r2SCAN+rVV10 gives K2CdI4 (space group P21/m) an E_f of -1.26 eV/atom.
r²SCAN predicts that GaAu3 (space group Imm2) has an E_f of -0.06 eV/atom.
r²SCAN gives Mg2Pd2In (space group Fdd2) an E_f of -0.52 eV/atom.
r²SCAN gives Bi4Pd2Rh (space group C2/m) an E_f of -0.23 eV/atom.
r²SCAN gives AlLiNa2As2 (space group Ibam) an E_f of -0.76 eV/atom.
r2SCAN+rVV10 gives UPb2SrSe6 (space group R3) an E_f of -1.10 eV/atom.
r²SCAN gives La4Pd12As (space group Im-3m) an E_f of -0.85 eV/atom.
r²SCAN gives Au4Mg2Ca3 (space group C2/m) an E_f of -0.71 eV/atom.
r²SCAN predicts that PtRaH3 (space group C2/c) has an E_f of -0.59 eV/atom.
r2SCAN+rVV10 predicts that C5H5N6NaO (space group P21/c) has an E_f of -0.19 eV/atom.
r²SCAN gives SnIn5 (space group C2/m) an E_f of 0.02 eV/atom.
r2SCAN+rVV10 gives PuAc3K4Te8 (space group R-3m) an E_f of -1.68 eV/atom.
r²SCAN gives CaUO8Se2 (space group P-1) an E_f of -2.17 eV/atom.
r²SCAN gives Na2NdDyS4 (space group P2/m) an E_f of -2.11 eV/atom.
r2SCAN+rVV10 gives BiBr2Cl (space group C2/m) an E_f of -0.94 eV/atom.
r2SCAN+rVV10 gives KPbHgCl5 (space group C2/c) an E_f of -1.38 eV/atom.
r2SCAN+rVV10 predicts that Zn2BaRb2S4 (space group C2/m) has an E_f of -1.43 eV/atom.
r2SCAN+rVV10 predicts that C14H10O6S (space group P21/m) has an E_f of -0.38 eV/atom.
r²SCAN gives Ag3Bi3NpS8 (space group R-3m) an E_f of -0.63 eV/atom.
r2SCAN+rVV10 gives PaScK2Te4 (space group P2/m) an E_f of -1.30 eV/atom.
r²SCAN gives Ti2Pd5Pt (space group Pbam) an E_f of -0.71 eV/atom.
r²SCAN gives Lu3Ga5 (space group Pnma) an E_f of -0.66 eV/atom.
r²SCAN gives K2ZnCr4O14·2H2O (space group P-1) an E_f of -1.71 eV/atom.
r²SCAN gives ordered YGe0.25Si0.75 (space group Pmm2) an E_f of -0.91 eV/atom.